First-principles data

Formula & Symmetry & System & Functional & D(E) averaged from about 0.4 eV below to about 0.4 eV above E$_F$ [states/eV per atom] \\
\hline
Zr$_6$NO & R$\bar{3}$ & As-for-N substitution (As$_{N}$), 1/4 substitution & LDA & 0.713 \\